α-cristobalite SiO2(101) with 4.9 F per nm², ligand transfer F* + Si(CH3)3(OCH3) → OCH3* + SiF(CH3)3, which hands OCH3 to a top Si atom (originally bonded to 3 O and 1 F), 1.63 nm² cell
functional: ωB97M-V//r²SCAN+rVV10 with a CCSD(T) cluster correction
remark: not checked against measurements
adsorption energy before reaction (negative if bound): -0.47 eV
reaction energy (from the separated reactants to the separated products): -0.26 eV
reaction energy (from the separated reactants to the adsorbed products, before desorption): -0.60 eV
desorption energy of the gaseous product: 0.34 eV